{"compound": "amorphous Ta2O5 surface with an OH density of 4.7 nm⁻²", "system": "reaction O-H* + Ru(tmm)(CO)3 → O-Ru(CO)3(tmm·H)* (Ru(tmm)(CO)3 = tricarbonyl(trimethylenemethane)ruthenium) at a full inhibitor layer of ethanol (bound by EtOH + OH* → C2H5O* + H2O; 4.7 per nm²), less one molecule per cell,, 1.27 nm² surface unit cell, gas-phase pressure of 10 Pa", "method": "transition-state theory on HSE06-D3(BJ)//r²SCAN+rVV10", "remark": "not checked against measurements; one patch of a glass that a learned potential made; the slab has a lower form; with estimated vibrations", "Arrhenius activation energy for reaction from the adsorbed state (250 °C) [eV]": 1.29, "decadic logarithm of the rate coefficient in s⁻¹ for reaction out of the adsorbed state at 250 °C": -0.2, "log10 of the back-reaction rate constant in s⁻¹ at 250 °C": 0.5, "log10 of the gross forward rate per site in s⁻¹ at 250 °C, not corrected for the reverse reaction": -7.8}
{"compound": "amorphous Al2O3 surface with an OH density of 7.2 nm⁻²", "system": "reaction O-H* + GaMe3 → O-GaMe2* + CH4 (GaMe3 = trimethylgallium) at a full inhibitor layer of aniline (bound by aniline + OH* → C6H6N* + H2O; 4.5 per nm²), less one molecule per cell,, 1.11 nm² surface unit cell, gas-phase pressure of 10 Pa", "method": "transition-state theory on ωB97M-V//r²SCAN+rVV10", "remark": "not checked against measurements; a higher saddle may lie on the way; one patch of a glass that a learned potential made; the slab has a lower form; with estimated vibrations", "Arrhenius activation energy for reaction from the adsorbed state (250 °C) [eV]": 1.25, "decadic logarithm of the rate coefficient in s⁻¹ for reaction out of the adsorbed state at 250 °C": -3.5, "log10 of the back-reaction rate constant in s⁻¹ at 250 °C": -5.4, "decadic logarithm of the reaction probability per incident molecule at 250 °C": -10.8}
{"compound": "amorphous SiO2 surface with an OH density of 4.1 nm⁻²", "system": "reaction O-H* + HfCp(OMe)3 → O-Hf(C5H5)(OMe)2* + MeOH (HfCp(OMe)3 = (cyclopentadienyl)trimethoxohafnium) at a full inhibitor layer of acetic acid (bound by AcOH + OH* → C2H3O2* + H2O; 3.4 per nm²), less one molecule per cell,, 1.45 nm² surface unit cell, gas-phase pressure of 10 Pa", "method": "transition-state theory on rev-vdW-DF2//r²SCAN+rVV10", "remark": "not checked against measurements; one patch of a glass that a learned potential made; the slab has a lower form; with estimated vibrations", "Arrhenius activation energy for reaction from the adsorbed state (250 °C) [eV]": 0.42, "decadic logarithm of the rate coefficient in s⁻¹ for reaction out of the adsorbed state at 250 °C": 9.1, "log10 of the back-reaction rate constant in s⁻¹ at 250 °C": 8.0, "decadic logarithm of the reaction probability per incident molecule at 250 °C": -4.6}
{"compound": "amorphous TiO2 surface with an OH density of 4.1 nm⁻²", "system": "reaction O-H* + Ru(EtCp)2 → O-Ru(EtCp)* + EtCpH (Ru(EtCp)2 = bis(ethylcyclopentadienyl)ruthenium) at a full inhibitor layer of bis(dimethylamino)dimethylsilane (bound by SiMe2(NMe2)2 + H* → SiC4H12N* + C2H7N; 2.0 per nm²), less one molecule per cell,, 1.46 nm² surface unit cell, gas-phase pressure of 10 Pa", "method": "transition-state theory on optB88-vdW//r²SCAN+rVV10", "remark": "not checked against measurements; from a constrained structure, not a true saddle; one patch of a glass that a learned potential made; with estimated vibrations", "Arrhenius activation energy for reaction from the adsorbed state (250 °C) [eV]": 1.17, "decadic logarithm of the rate coefficient in s⁻¹ for reaction out of the adsorbed state at 250 °C": 1.5, "log10 of the back-reaction rate constant in s⁻¹ at 250 °C": 10.7, "decadic logarithm of the reaction probability per incident molecule at 250 °C": -12.9}
{"compound": "amorphous Si3N4 with 4.3 NH2 and 4.3 NH per nm²", "system": "reaction N-H* + Hf(NMe2)4 → N-Hf(NMe2)3* + HNMe2 (Hf(NMe2)4 = tetrakis(dimethylamido)hafnium) at a full inhibitor layer of hexafluoroacetylacetone (enol) (bound by Hhfac + NH2* → C5HO2F6* + NH3; 1.7 per nm²), 1.16 nm² cell, gas at 10 Pa", "method": "transition-state theory on HSE06-D3(BJ)//r²SCAN+rVV10", "remark": "not checked against measurements; its edge-sharing tetrahedra may be unusually reactive; one patch of a glass that a learned potential made; the slab has a lower form; with estimated vibrations", "Arrhenius activation energy for reaction from the adsorbed state (250 °C) [eV]": 2.12, "decadic logarithm of the rate coefficient in s⁻¹ for reaction out of the adsorbed state at 250 °C": -11.9, "decadic logarithm of the reaction probability per incident molecule at 250 °C": -26.4}
{"compound": "Mo (110), bare", "system": "reaction Ru(EtCp)2 → C14H17Ru* + H* (by C-H scission; Ru(EtCp)2 = bis(ethylcyclopentadienyl)ruthenium) at a full inhibitor layer of butanal (bound by butanal → C4H7O* + ½ H2; 5.9 per nm²), 1.54 nm² surface unit cell, gas-phase pressure of 10 Pa", "method": "transition-state theory on rev-vdW-DF2//r²SCAN+rVV10", "remark": "not checked against measurements; a higher saddle may lie on the way; the inhibitors move aside, over an unknown barrier; with estimated vibrations", "Arrhenius activation energy for reaction from the adsorbed state (250 °C) [eV]": 2.85, "decadic logarithm of the rate coefficient in s⁻¹ for reaction out of the adsorbed state at 250 °C": -14.6, "log10 of the back-reaction rate constant in s⁻¹ at 250 °C": 7.6, "decadic logarithm of the reaction probability per incident molecule at 250 °C": -28.7}
{"compound": "bare TiN(100)", "system": "reaction [C2H5O]* + Ru(EtCp)2 → EtCp* + [C2H5O]Ru(EtCp) (Ru(EtCp)2 = bis(ethylcyclopentadienyl)ruthenium) at a full inhibitor layer of ethanol (bound by EtOH → C2H5O* + ½ H2; 6.7 per nm²), less one molecule per cell,, 1.78 nm² cell, gas at 10 Pa", "method": "transition-state theory on rev-vdW-DF2//r²SCAN+rVV10", "remark": "not checked against measurements; a lower path may exist; from a constrained structure, not a true saddle; its electronic state is in doubt; with estimated vibrations", "Arrhenius activation energy for reaction from the adsorbed state (250 °C) [eV]": 6.12, "decadic logarithm of the rate coefficient in s⁻¹ for reaction out of the adsorbed state at 250 °C": -45.5}
{"compound": "Ru (0001), bare", "system": "reaction [CH3O3S]* + HfCl4 → Cl* + [CH3O3S]HfCl3* at a full inhibitor layer of methanesulfonic acid (bound by MeSO3H → CH3SO3* + ½ H2; 5.7 per nm²), less one molecule per cell,, 1.57 nm² surface unit cell, gas-phase pressure of 10 Pa", "method": "transition-state theory on optB88-vdW//r²SCAN+rVV10", "remark": "not checked against measurements; from a constrained structure, not a true saddle; the top may be a constrained point on the way into the layer; with estimated vibrations", "Arrhenius activation energy for reaction from the adsorbed state (250 °C) [eV]": 1.19, "decadic logarithm of the rate coefficient in s⁻¹ for reaction out of the adsorbed state at 250 °C": 1.1, "log10 of the back-reaction rate constant in s⁻¹ at 250 °C": -4.1, "log10 of the gross forward rate per site in s⁻¹ at 250 °C, not corrected for the reverse reaction": 1.1}
{"compound": "Pt (111), bare", "system": "reaction HfCl4 → HfCl3* + Cl* at a full inhibitor layer of ethanol (bound by EtOH → C2H5O* + ½ H2; 4.2 per nm²), less one molecule per cell,, 1.67 nm² surface unit cell, gas-phase pressure of 10 Pa", "method": "transition-state theory on r²SCAN+rVV10", "remark": "not checked against measurements; a lower path may exist; from a constrained structure, not a true saddle; the inhibitors move aside, over an unknown barrier; with estimated vibrations", "Arrhenius activation energy for reaction from the adsorbed state (250 °C) [eV]": 0.60, "log10 of the frequency factor for reaction of the adsorbed molecule in s⁻¹ at 250 °C": 13.1, "decadic logarithm of the rate coefficient in s⁻¹ for reaction out of the adsorbed state at 250 °C": 7.4, "log10 of the back-reaction rate constant in s⁻¹ at 250 °C": 11.8, "log10 of the gross forward rate per site in s⁻¹ at 250 °C, not corrected for the reverse reaction": 4.1}
{"compound": "hydroxylated monoclinic ZrO2(-111), with 4.5 bridging OH per nm²", "system": "reaction O-H* + Ru(tmm)(CO)3 → O-Ru(CO)3(tmm·H)* (Ru(tmm)(CO)3 = tricarbonyl(trimethylenemethane)ruthenium), 1.33 nm² cell, gas at 10 Pa", "method": "transition-state theory on optB88-vdW//r²SCAN+rVV10", "remark": "r2SCAN+rVV10 missed its lab check on sticking probabilities; a lower path may exist; with estimated vibrations", "Arrhenius activation energy for reaction from the adsorbed state (250 °C) [eV]": 0.89, "decadic logarithm of the rate coefficient in s⁻¹ for reaction out of the adsorbed state at 250 °C": 4.5, "log10 of the back-reaction rate constant in s⁻¹ at 250 °C": 5.2, "log10 of the gross forward rate per site in s⁻¹ at 250 °C, not corrected for the reverse reaction": -2.0}
{"compound": "amorphous MoO3 with 4.1 OH per nm² (a model of molybdenum's native oxide)", "system": "reaction Ru(tmm)(CO)3 → Ru(tmm)(CO)2* + CO (Ru(tmm)(CO)3 = tricarbonyl(trimethylenemethane)ruthenium) at a full inhibitor layer of 3-hexyne (bound by hexyne + H* → C6H11*; 2.7 per nm²), less one molecule per cell,, 1.46 nm² cell, gas at 10 Pa", "method": "transition-state theory on HSE06-D3(BJ)//r²SCAN+rVV10", "remark": "not checked against measurements; an unconfirmed saddle; one patch of a glass that a learned potential made; with estimated vibrations", "Arrhenius activation energy for reaction from the adsorbed state (250 °C) [eV]": 2.02, "decadic logarithm of the rate coefficient in s⁻¹ for reaction out of the adsorbed state at 250 °C": -6.0, "log10 of the back-reaction rate constant in s⁻¹ at 250 °C": 11.5, "decadic logarithm of the reaction probability per incident molecule at 250 °C": -16.8}
{"compound": "amorphous WO3, OH coverage 4.1 nm⁻² (native WOx model)", "system": "reaction O-H* + MoO2Br2 → O-MoO2Br* + HBr, 1.46 nm² surface unit cell, gas-phase pressure of 10 Pa", "method": "transition-state theory on HSE06-D3(BJ)//r²SCAN+rVV10", "remark": "r2SCAN+rVV10 missed its lab check on sticking probabilities; one patch of a glass that a learned potential made", "Arrhenius activation energy for reaction from the adsorbed state (250 °C) [eV]": 0.43, "decadic logarithm of the rate coefficient in s⁻¹ for reaction out of the adsorbed state at 250 °C": 8.0, "log10 of the back-reaction rate constant in s⁻¹ at 250 °C": 9.6, "decadic logarithm of the reaction probability per incident molecule at 250 °C": -3.3}
{"compound": "amorphous HfO2 with 6.7 OH per nm²", "system": "reaction O-H* + Hf(OtBu)4 → O-Hf(OtBu)3* + tBuOH (Hf(OtBu)4 = tetrakis(tert-butoxo)hafnium) at a full inhibitor layer of butanethiol (bound by BuSH + OH* → C4H9S* + H2O; 3.3 per nm²), 1.19 nm² cell, gas at 10 Pa", "method": "transition-state theory on optB88-vdW//r²SCAN+rVV10", "remark": "not checked against measurements; a surface atom is drawn up, over an unknown barrier; an unconfirmed saddle; crowded by its periodic images; one patch of a glass that a learned potential made; with estimated vibrations", "Arrhenius activation energy for reaction from the adsorbed state (250 °C) [eV]": 1.59, "decadic logarithm of the rate coefficient in s⁻¹ for reaction out of the adsorbed state at 250 °C": -5.7}
{"compound": "bare W(110)", "system": "reaction [C4H10O3P]H* + HfI4 → [C4H10O3P]HfI3* + HI at a full inhibitor layer of butylphosphonic acid (bound by BuPO3H2 → PC4H10O3* + ½ H2; 5.4 per nm²), 1.48 nm² cell, gas at 10 Pa", "method": "transition-state theory on optB88-vdW//r²SCAN+rVV10", "remark": "not checked against measurements; from a constrained structure, not a true saddle; with estimated vibrations", "Arrhenius activation energy for reaction from the adsorbed state (250 °C) [eV]": 4.40, "decadic logarithm of the rate coefficient in s⁻¹ for reaction out of the adsorbed state at 250 °C": -30.3, "decadic logarithm of the reaction probability per incident molecule at 250 °C": -41.6}
{"compound": "Cl-passivated Si(100)-2×1 with each dimer atom bonded to one Cl", "system": "reaction Cl* + B2H6 → H* + B2H5Cl, 1.18 nm² surface unit cell, gas-phase pressure of 10 Pa", "method": "transition-state theory on rev-vdW-DF2//r²SCAN+rVV10", "remark": "this method missed its lab check on sticking probabilities", "Arrhenius activation energy for reaction from the adsorbed state (250 °C) [eV]": 1.71, "decadic logarithm of the rate coefficient in s⁻¹ for reaction out of the adsorbed state at 250 °C": -5.3, "log10 of the back-reaction rate constant in s⁻¹ at 250 °C": -3.3, "decadic logarithm of the reaction probability per incident molecule at 250 °C": -18.8}
{"compound": "Cu (111), bare", "system": "reaction [C4H9S]* + AlMe3 → Me* + [C4H9S]AlMe2 (AlMe3 = trimethylaluminium) at a full inhibitor layer of butanethiol (bound by BuSH → C4H9S* + ½ H2; 6.1 per nm²), 1.48 nm² surface unit cell, gas-phase pressure of 10 Pa", "method": "transition-state theory on optB88-vdW//r²SCAN+rVV10", "remark": "not checked against measurements; a higher saddle may lie on the way; from a constrained structure, not a true saddle; with estimated vibrations", "Arrhenius activation energy for reaction from the adsorbed state (250 °C) [eV]": 2.78, "decadic logarithm of the rate coefficient in s⁻¹ for reaction out of the adsorbed state at 250 °C": -15.4, "decadic logarithm of the reaction probability per incident molecule at 250 °C": -27.9}
{"compound": "bare Ge(100) slab with buckled Ge–Ge dimers in p(2×2) periodicity", "system": "reaction PH3 → PH2* + H*, 1.28 nm² surface unit cell, gas-phase pressure of 10 Pa", "method": "transition-state theory on rev-vdW-DF2//r²SCAN+rVV10", "remark": "this method missed its lab check on sticking probabilities; a lower path may exist", "Arrhenius activation energy for reaction from the adsorbed state (250 °C) [eV]": 0.53, "decadic logarithm of the rate coefficient in s⁻¹ for reaction out of the adsorbed state at 250 °C": 7.1, "log10 of the back-reaction rate constant in s⁻¹ at 250 °C": 4.8, "log10 of the gross forward rate per site in s⁻¹ at 250 °C, not corrected for the reverse reaction": 3.1}
{"compound": "unpassivated (111)-oriented CoSi2 with a terminal Si-Co-Si trilayer", "system": "reaction H2 → H* + H*, 1.10 nm² surface unit cell, gas-phase pressure of 10 Pa", "method": "transition-state theory on optB88-vdW//r²SCAN+rVV10", "remark": "r2SCAN+rVV10 missed its lab check on barriers", "Arrhenius activation energy for reaction from the adsorbed state (250 °C) [eV]": 0.51, "decadic logarithm of the rate coefficient in s⁻¹ for reaction out of the adsorbed state at 250 °C": 6.2, "log10 of the back-reaction rate constant in s⁻¹ at 250 °C": 7.0, "decadic logarithm of the reaction probability per incident molecule at 250 °C": -4.9}
{"compound": "bare (001) face of TiSi2 in the C54 structure (Strukturbericht notation)", "system": "reaction Ru(tmm)(CO)3 → Ru(CO)3* + tmm* (Ru(tmm)(CO)3 = tricarbonyl(trimethylenemethane)ruthenium), 1.57 nm² surface unit cell, gas-phase pressure of 10 Pa", "method": "transition-state theory on r²SCAN+rVV10", "remark": "this method missed its lab check on sticking probabilities; from a constrained structure, not a true saddle; the slab has a lower form; with estimated vibrations", "Arrhenius activation energy for reaction from the adsorbed state (250 °C) [eV]": 0.37, "log10 of the frequency factor for reaction of the adsorbed molecule in s⁻¹ at 250 °C": 14.7, "decadic logarithm of the rate coefficient in s⁻¹ for reaction out of the adsorbed state at 250 °C": 11.1, "log10 of the back-reaction rate constant in s⁻¹ at 250 °C": -1.7, "decadic logarithm of the reaction probability per incident molecule at 250 °C": 0.0}